Computed values

Zr6Ru5Zn (Immm); r²SCAN; electronic DOS at the Fermi energy: 0.34 per eV per atom
TiNbSe4 (C2/m); r2SCAN+rVV10; electronic DOS at the Fermi energy: 0.42 per eV per atom
Ba8Au5F (I-4); r²SCAN; electronic DOS at the Fermi energy: 0.67 per eV per atom
La2Ru3Ga5 (Ibam); r²SCAN; electronic DOS at the Fermi energy: 0.57 per eV per atom
Nb7S12 (C2/m); r2SCAN+rVV10; electronic DOS at the Fermi energy: 0.48 per eV per atom
Mg5RhIr2 (Pbam); r²SCAN; electronic DOS at the Fermi energy: 0.23 per eV per atom
Ru (P63/mmc); r²SCAN; electronic DOS at the Fermi energy: 1.06 per eV per atom
YScGa (Pnma); r²SCAN; electronic DOS at the Fermi energy: 0.57 per eV per atom
Ag3Zn4Al4 (P-1); r²SCAN; electronic DOS at the Fermi energy: 0.29 per eV per atom
Ba2CaAu2 (P4/mbm); r²SCAN; electronic DOS at the Fermi energy: 0.73 per eV per atom
FeCo2AlC (P4/mmm); r²SCAN; electronic DOS at the Fermi energy: 0.32 per eV per atom
antiperovskite Cr3AsN; r²SCAN; electronic DOS at the Fermi energy: 0.53 per eV per atom
Ca3LaTi4O12 (Pm); r2SCAN+U; electronic DOS at the Fermi energy: 0.15 per eV per atom
V6Ge2P (P-62m); r²SCAN; electronic DOS at the Fermi energy: 0.71 per eV per atom
Hf3Ni2IrGa3 (P-62m); r²SCAN; electronic DOS at the Fermi energy: 0.47 per eV per atom
Ti2ZnN (P63/mmc); r²SCAN; electronic DOS at the Fermi energy: 0.47 per eV per atom